DFT results

Within PW91, ZrN (zirconium nitride) (Fm-3m) (fixed NbN cell) (remark: doubtful) is found to have a DOS at the Fermi level of 0.305 states/eV per atom and a mean Fermi speed of 11.00 10⁵ m/s. As4GaIn3 (Cm) was studied in PET-OMat-S (machine-learned potential), where its volume equals 28 Å³/atom. Within DFT (r2SCAN), MoSe6W (P4/mmm) is found to have a ΔEf of 0.2 eV per atom. Within r²SCAN+rVV10, Al3B5N6P2 (P3m1) is found to have a computed Eg of 0.4 eV. Within DFT (PBEsol), a sheet of ZrPtS4 is found to have a conduction band minimum below the vacuum level of 5.3 eV. Within PET-OMAD-S (machine-learned potential), AgCu2Ge (Pm) (under uniaxial strain of -1.5% in the [010] direction) is found to have a volume of 14 Å³/atom. β-silicon nitride ((0001)-plane biaxial strain: +2.4%) was studied in DFT (PBEsol), where its out-of-plane strain ε⊥ for the (0001) orientation equals -0.882 %. C3Ta2Ti (Immm) was studied in DFT (PBE), where its mean density of states in a window of roughly ±0.2 eV centred on EF equals 0.310 states/eV per atom. SrCdP (P-6m2) was studied in PET-OMat-S (machine-learned potential), where its volume equals 26 Å³/atom. Within vdW-DF-cx, pirquitasite (silver zinc tin sulfide) (I-4) is found to have a volume of 23 Å³/atom. Within DFT (PBEsol), β-silicon carbide ((001)-plane biaxial strain: -2%) is found to have a computed minimum direct band gap of 4.435 eV. In the lab, unstrained SiC (3C, F-43m) shows a smallest direct gap of 6.0 eV (298 K). Within DFT (PBE), CuPt3 (Pmmm) (under uniaxial strain of -2.4% in the [001] direction) is found to have a length of lattice vector a of 2.773 angstrom, a b-axis length of 3.962 angstrom, a lattice parameter c of 5.352 angstrom, a calculated density of 18.32 g cm⁻³, a mean nearest-neighbor separation of 2.653 angstrom and a minimum distance from Pt to its nearest neighbors of 2.629 angstrom. Within DFT (r2SCAN), In3P2As (Cm) (Cm order with 44% unlike pairs) is found to have a ΔEf of -0.4 eV per atom. Cr7W6 (R-3m) ((0001)-plane biaxial strain: -0.75%) was studied in SCAN, where its computed Eg equals 0.0 eV. CdMn2Ni4Si (R-3m) was studied in optB88-vdW, where its computed Eg equals 0.0 eV. Ni3Sb2Sn2 (C2/m) (under uniaxial strain of +0.5% in the [001] direction) was studied in DFT (PBE), where its computed Eg equals 0.0 eV.